compound	system	functional	remark	result
cleavage of hydrogen from surface-bound Ti(CH3)Cl3, with Ti(CH2)Cl3 and H both staying adsorbed, on Al3Ti(110) terminated by aluminum	-	rev-vdW-DF2	-	stretched C-H bond length in the TS geometry (bond breaking) 1.75 angstrom; ν‡ (magnitude of the imaginary frequency, fixed slab) 1034 1/cm; net Bader charge on the adsorbate in the activated complex -2.40 e; ZPE difference between transition state and initial state -0.17 eV
amorphous In-Zn oxide (In:Zn = 1:5)	O atom (bonded to 2 In and 2 Zn; 3.88 Å from the defect) at an O vacancy with one H 4.0 Å away (charge -1; as H on metal; the missing O was bonded to 4 Zn; the metals nearest to the vacant site are In at 1.9 Å, Zn at 2.0 Å, Zn at 2.0 Å, Zn at 2.0 Å and In at 3.2 Å)	r2SCAN	such values missed their lab check; a learned potential made the glass; it may ionize in a larger cell; metals trap two of the electrons, and in HSE06 such forms are almost never as stable as charge +1	¹⁷O quadrupolar coupling constant C_Q -1.85 MHz; quadrupole asymmetry parameter η 0.85